Computed values

crystal, symmetry, measured, functional, result
Ca2HgZnS4, I-42m, -, r²SCAN, energy separation to the next conduction band at the CBM 1.72 eV; smallest separation ΔE_min to the next band for near-edge hole states 0.00 eV; lowest hole effective mass in any crystal direction 2.03 m₀; mh* along the heaviest direction 3.73 m₀; depth of the highest opposite-spin valence state below the valence band maximum 0.00 eV; energy separation between the highest and second-highest valence bands at the VBM k-point 0.00 eV
tetragonal Ba2S3, "I4_1md, no. 109", -, r2SCAN+rVV10, energy separation to the next conduction band at the CBM 2.02 eV; smallest separation ΔE_min to the next band for near-edge hole states 0.29 eV; lowest hole effective mass in any crystal direction 0.92 m₀; mh* along the heaviest direction 39.28 m₀; depth of the highest opposite-spin valence state below the valence band maximum 0.00 eV; energy separation between the highest and second-highest valence bands at the VBM k-point 0.41 eV
trigonal CaCu2S2, "P-3m1, no. 164", -, r²SCAN, energy separation to the next conduction band at the CBM 0.98 eV; smallest separation ΔE_min to the next band for near-edge hole states 0.00 eV; lowest hole effective mass in any crystal direction 0.69 m₀; mh* along the heaviest direction 1.43 m₀; depth of the highest opposite-spin valence state below the valence band maximum 0.00 eV; energy separation between the highest and second-highest valence bands at the VBM k-point 0.00 eV
rhombohedral aluminum carbide, -, -, r²SCAN, energy separation to the next conduction band at the CBM 1.57 eV; smallest separation ΔE_min to the next band for near-edge hole states 0.00 eV; lowest hole effective mass in any crystal direction 1.37 m₀; mh* along the heaviest direction 6.30 m₀; depth of the highest opposite-spin valence state below the valence band maximum 0.00 eV; energy separation between the highest and second-highest valence bands at the VBM k-point 0.00 eV
InGaS3, P61, -, r2SCAN+rVV10, energy separation to the next conduction band at the CBM 0.44 eV; smallest separation ΔE_min to the next band for near-edge hole states 0.00 eV; lowest hole effective mass in any crystal direction 1.82 m₀; mh* along the heaviest direction 4.58 m₀; depth of the highest opposite-spin valence state below the valence band maximum 0.00 eV; energy separation between the highest and second-highest valence bands at the VBM k-point 0.04 eV
orthorhombic LuYO3, "Pnma, no. 62", -, r2SCAN+rVV10, energy separation to the next conduction band at the CBM 0.65 eV; smallest separation ΔE_min to the next band for near-edge hole states 0.01 eV; lowest hole effective mass in any crystal direction 1.25 m₀; mh* along the heaviest direction 2.23 m₀; depth of the highest opposite-spin valence state below the valence band maximum 0.00 eV; energy separation between the highest and second-highest valence bands at the VBM k-point 0.10 eV
rhombohedral barium arsenate, "R-3m, no. 166", -, r²SCAN, energy separation to the next conduction band at the CBM 0.78 eV; smallest separation ΔE_min to the next band for near-edge hole states 0.00 eV; lowest hole effective mass in any crystal direction 2.10 m₀; mh* along the heaviest direction 6.74 m₀; depth of the highest opposite-spin valence state below the valence band maximum 0.00 eV; energy separation between the highest and second-highest valence bands at the VBM k-point 0.00 eV
orthorhombic La2ZnO4, "Pnma, no. 62", -, r²SCAN, energy separation to the next conduction band at the CBM 1.01 eV; smallest separation ΔE_min to the next band for near-edge hole states 0.00 eV; lowest hole effective mass in any crystal direction 1.52 m₀; mh* along the heaviest direction 7.18 m₀; depth of the highest opposite-spin valence state below the valence band maximum 0.00 eV; energy separation between the highest and second-highest valence bands at the VBM k-point 0.09 eV
3C-silicon carbide, "F-43m, no. 216", hole mass = 0.45 m_e (3C), r²SCAN, energy separation to the next conduction band at the CBM 3.11 eV; smallest separation ΔE_min to the next band for near-edge hole states 0.00 eV; lowest hole effective mass in any crystal direction 0.65 m₀; mh* along the heaviest direction 0.65 m₀; depth of the highest opposite-spin valence state below the valence band maximum 0.00 eV; energy separation between the highest and second-highest valence bands at the VBM k-point 0.00 eV
Ca3MoO6, R-3, -, r2SCAN+rVV10, energy separation to the next conduction band at the CBM 0.19 eV; smallest separation ΔE_min to the next band for near-edge hole states 0.01 eV; lowest hole effective mass in any crystal direction 4.66 m₀; mh* along the heaviest direction 6.52 m₀; depth of the highest opposite-spin valence state below the valence band maximum 0.00 eV; energy separation between the highest and second-highest valence bands at the VBM k-point 0.15 eV
triclinic Cu4Mo5O17, "P-1, no. 2", -, r²SCAN, energy separation to the next conduction band at the CBM 0.13 eV; smallest separation ΔE_min to the next band for near-edge hole states 0.01 eV; lowest hole effective mass in any crystal direction 4.50 m₀; mh* along the heaviest direction 27.63 m₀; depth of the highest opposite-spin valence state below the valence band maximum 0.00 eV; energy separation between the highest and second-highest valence bands at the VBM k-point 0.13 eV
tetragonal tribarium silicate, "I4/mcm, no. 140", -, r2SCAN+rVV10, energy separation to the next conduction band at the CBM 0.77 eV; smallest separation ΔE_min to the next band for near-edge hole states 0.00 eV; lowest hole effective mass in any crystal direction 0.90 m₀; depth of the highest opposite-spin valence state below the valence band maximum 0.00 eV; energy separation between the highest and second-highest valence bands at the VBM k-point 0.00 eV